Computed values

formula; symmetry; case; method; remark; result; observed
Pb2SiS4; Ama2, no. 40; -; DFT-LDA; -; harmonic average of the effective mass of holes over crystal directions 0.873 m_0; -
TaIrCu; Imm2, no. 44; -; HSE06 hybrid DFT; without LO-TO splitting; ω_max(Γ) 230 cm-1; -
Ge2SeTe; R3m; +3% biaxial strain in the (0001) plane, other dimensions held; LDA (VWN); -; calculated Eg (direct) 1.011 eV; -
La2O3; R-3, no. 148; -; TASK; -; calculated Eg (direct) 5.561 eV; La2O3 (C-form, Ia-3): optical gap 5.6 eV (film, onset of strong absorption, UV absorption edge)